Calculated properties

Ta(NtBu)(NEt2)3 adsorbed on bare β-Ga2O3(010) (molecularly adsorbed at 0.49 per nm²) was studied in r2SCAN+rVV10 (remark: the surface is metastable, as it has a lower form), where its shortest bond from adsorbate Ta to surface O equals 2.27 Å, its shortest bond from adsorbate N to surface Ga equals 2.02 Å, its largest change in Ta-N bond length on adsorption equals 0.202 Å, its largest change in C-N bond length on adsorption equals 0.057 Å and its largest change in C-H bond length on adsorption equals 0.013 Å.